{"formula": "reaction IrF2Cl2(g) + e⁻ → IrF2Cl(g) + Cl⁻(g)", "xc": "CCSD(T)//ωB97X-D3(BJ)", "remark": "not checked against measurements", "minimum energy thermochemically required for the reaction at 0 K [eV]": -1.06}
{"formula": "O-loss channel forming NbBr3⁻ in DEA to gaseous NbOBr3", "xc": "B2GP-PLYP-D3(BJ)//ωB97X-D3(BJ)", "remark": "not checked against measurements", "minimum energy thermochemically required for the reaction at 0 K [eV]": 5.58}
{"formula": "reaction TiF3(NH3)(g) + e⁻ → TiF2(NH3)(g) + F⁻(g)", "xc": "PBE0-D3(BJ)//ωB97X-D3(BJ)", "remark": "not checked against measurements", "minimum energy thermochemically required for the reaction at 0 K [eV]": 2.74}
{"formula": "the gas-phase dissociative ionization e⁻ + GaMe2(nBu) → GaMe(nBu) + CH3⁺ + 2 e⁻", "xc": "r2SCAN-D4//ωB97X-D3(BJ)", "remark": "not checked against measurements", "minimum energy thermochemically required for the reaction at 0 K [eV]": 13.13}
{"formula": "gas-phase dissociative electron attachment e⁻ + LaCl2(NEtMe) → LaCl(NEtMe)⁻ + Cl", "xc": "r2SCAN-D4//ωB97X-D3(BJ)", "remark": "not checked against measurements", "minimum energy thermochemically required for the reaction at 0 K [eV]": 4.51}
{"formula": "gas-phase DEA channel Mo(C2H4)(CO)2 + e⁻ → Mo(C2H4)(CO)⁻ + CO", "xc": "ωB97M-V//ωB97X-D3(BJ)", "remark": "not checked against measurements; a ground state's spin is unsure", "minimum energy thermochemically required for the reaction at 0 K [eV]": 1.23}
{"formula": "gas-phase electron-impact dissociative ionization RuO + e⁻ → O⁺ + Ru + 2e⁻", "xc": "CCSD(T)//ωB97X-D3(BJ)", "remark": "not checked against measurements; some of this molecule's thresholds have a large triples correction; an atom's spin-orbit lowering may be too small", "minimum energy thermochemically required for the reaction at 0 K [eV]": 18.34}
{"formula": "gas-phase dissociative ionization e⁻ + AlMe(AsH3) → Al(AsH3) + CH3⁺ + 2 e⁻", "xc": "ωB97M-V//ωB97X-D3(BJ)", "remark": "not checked against measurements", "minimum energy thermochemically required for the reaction at 0 K [eV]": 12.77}